DFT results

Task: estimate the RPBE on rescaled r2SCAN geometries result for the Al_Cu + C_i defect complex in Cu (copper) (Fm-3m, cubic) (108-site supercell, 1.98 Å apart, sharing 4 host neighbours, C beside 5 Cu) (remark: not checked against measurements; may not be converged with the k-mesh).
Answer: Eb (positive if bound) 0.024 eV

Q: What does rev-vdW-DF2 on r2SCAN+rVV10 geometries give for one Al atom on free-standing monolayer 1H-MoS2 with one S vacancy in the upper face, at 6% biaxial tension (remark: the same calculation in r2SCAN+rVV10 missed its lab check)?
A: The depth of the deepest binding site below the free-atom energy (positive if bound) is 4.07 eV, the transition-state energy relative to the isolated atom, for passage through the sheet is -1.39 eV, the lowest-energy-site energy with respect to an adatom on the pristine monolayer is -1.75 eV and the ΔETS for passing through the sheet (ref. adatom on pristine sheet) is 0.92 eV.

Q: What does HSE06+rVV10 on r2SCAN+rVV10 geometries give for single Cr atom on free-standing ML 1T-PtS2 with a top-bottom S vacancy pair at the shortest possible separation (remark: the same calculation in r2SCAN+rVV10 missed its lab check; the empty opening is metastable; a lower state that displaces an atom of the sheet isn't counted)?
A: The depth of the deepest binding site below the free-atom energy (positive if bound) is 3.05 eV and the lowest-energy-site energy with respect to an adatom on the pristine monolayer is -1.38 eV.

Task: estimate the r2SCAN+rVV10 on rev-vdW-DF2 geometries result for Li single atom on a free-standing 1H-TaS2 monolayer with a single O-for-S substitution in the top S layer (remark: this method missed its lab check; noisy, as this method makes the sheet falsely magnetic).
Answer: depth of the deepest binding site below the free-atom energy (positive if bound) 3.82 eV, transition-state energy relative to the isolated atom, for passage through the sheet 0.41 eV, lowest-energy-site energy with respect to an adatom on the pristine monolayer -0.30 eV and ΔETS for passing through the sheet (ref. adatom on pristine sheet) 3.93 eV

Q: What does PBEsol on rescaled r2SCAN geometries give for the Ti_Al + H_i defect complex in Al (aluminum) (Fm-3m, cubic) (108-site supercell, 1.79 Å apart, sharing 4 host neighbours, H beside 5 Al) (remark: not checked against measurements; takes r2SCAN's k-mesh correction, which is too large for this functional)?
A: The Eb (positive if bound) is 0.322 eV.

Q: What does rev-vdW-DF2 on r2SCAN+rVV10 geometries give for Au adatom on freestanding pristine 1H-MoS2 monolayer, biaxially stretched by 4% (remark: the same calculation in r2SCAN+rVV10 missed its lab check)?
A: The depth of the deepest binding site below the free-atom energy (positive if bound) is 0.94 eV and the transition-state energy relative to the isolated atom, for passage through the sheet is 2.25 eV.

Task: estimate the rev-vdW-DF2 on r2SCAN+rVV10 geometries result for one Zr atom on free-standing graphene with a six-atom hole (one ring) whose 6 rim atoms each carry one H (remark: the same calculation in r2SCAN+rVV10 missed its lab check; a site away from the opening is lower).
Answer: depth of the deepest binding site below the free-atom energy (positive if bound) 2.55 eV and lowest-energy-site energy with respect to an adatom on the pristine monolayer -0.40 eV

Q: What does r2SCAN+rVV10 give for one iron atom on free-standing graphene with a double vacancy whose 4 edge atoms are replaced by nitrogen (remark: this method missed its lab check)?
A: The depth of the deepest binding site below the free-atom energy (positive if bound) is 7.45 eV, the adsorption energy at the most stable site relative to bulk Fe, negative if more stable than the bulk is -2.56 eV and the lowest-energy-site energy with respect to an adatom on the pristine monolayer is -6.79 eV.

Q: What does RPBE on rescaled r2SCAN geometries give for the H_i-N_i defect pair in Mo (molybdenum) (Im-3m, cubic) (108-site supercell, 3.89 Å apart, sharing 1 host neighbour, H beside 4 Mo, N beside 6 Mo) (remark: not checked against measurements; the interaction reaches far, so further shells and periodic images may matter)?
A: The Eb (positive if bound) is 0.091 eV.

Task: estimate the r2SCAN+rVV10 result for one Ta atom on free-standing monolayer h-BN with a single N vacancy (remark: this method missed its lab check; a lower state that displaces an atom of the sheet isn't counted).
Answer: depth of the deepest binding site below the free-atom energy (positive if bound) 4.88 eV, adsorption energy at the most stable site relative to bulk Ta, negative if more stable than the bulk 3.43 eV and lowest-energy-site energy with respect to an adatom on the pristine monolayer -4.07 eV

Task: estimate the RPBE on r2SCAN+rVV10 geometries result for 1T-ZrS2 monolayer, free-standing, with one top-side S point vacancy and one Pt atom (remark: the same calculation in r2SCAN+rVV10 missed its lab check).
Answer: depth of the deepest binding site below the free-atom energy (positive if bound) 5.50 eV, transition-state energy relative to the isolated atom, for passage through the sheet -2.90 eV, lowest-energy-site energy with respect to an adatom on the pristine monolayer -1.54 eV and ΔETS for passing through the sheet (ref. adatom on pristine sheet) 1.06 eV

Task: estimate the RPBE on r2SCAN+rVV10 geometries result for one Bi atom on free-standing monolayer 1H-MoSe2 with two Se vacancies, one in each face and as close as they can be (remark: the same calculation in r2SCAN+rVV10 missed its lab check).
Answer: depth of the deepest binding site below the free-atom energy (positive if bound) 1.77 eV, transition-state energy relative to the isolated atom, for passage through the sheet 1.00 eV, lowest-energy-site energy with respect to an adatom on the pristine monolayer -1.81 eV and ΔETS for passing through the sheet (ref. adatom on pristine sheet) 0.96 eV

Task: estimate the rev-vdW-DF2 on r2SCAN+rVV10 geometries result for one Zn atom on free-standing monolayer 1H-MoSe2 with two Se vacancies, one in each face and as close as they can be (remark: the same calculation in r2SCAN+rVV10 missed its lab check).
Answer: depth of the deepest binding site below the free-atom energy (positive if bound) 0.25 eV, transition-state energy relative to the isolated atom, for passage through the sheet 2.21 eV, lowest-energy-site energy with respect to an adatom on the pristine monolayer -0.10 eV and ΔETS for passing through the sheet (ref. adatom on pristine sheet) 2.36 eV

Task: estimate the r2SCAN+rVV10 result for one Pd atom on free-standing graphene with a divacancy rebuilt as three pentagons and three heptagons (remark: this method missed its lab check).
Answer: depth of the deepest binding site below the free-atom energy (positive if bound) 2.26 eV, transition-state energy relative to the isolated atom, for passage through the sheet 2.52 eV, adsorption energy at the most stable site relative to bulk Pd, negative if more stable than the bulk 2.17 eV, saddle-point energy for Pd permeation through the sheet, relative to bulk Pd 6.95 eV, lowest-energy-site energy with respect to an adatom on the pristine monolayer -0.75 eV and ΔETS for passing through the sheet (ref. adatom on pristine sheet) 4.03 eV

Task: estimate the RPBE on r2SCAN+rVV10 geometries result for one K atom on free-standing graphene with a four-atom hole (one C and its three neighbours) (remark: the same calculation in r2SCAN+rVV10 missed its lab check).
Answer: depth of the deepest binding site below the free-atom energy (positive if bound) 2.40 eV, transition-state energy relative to the isolated atom, for passage through the sheet 1.34 eV, lowest-energy-site energy with respect to an adatom on the pristine monolayer -1.51 eV and ΔETS for passing through the sheet (ref. adatom on pristine sheet) 2.22 eV

Q: What does r2SCAN+rVV10 on rev-vdW-DF2 geometries give for isolated Nb atom on a suspended pristine 1H-NbS2 monolayer (remark: this method missed its lab check; noisy, as this method makes the sheet falsely magnetic)?
A: The depth of the deepest binding site below the free-atom energy (positive if bound) is 6.37 eV and the transition-state energy relative to the isolated atom, for passage through the sheet is -3.48 eV.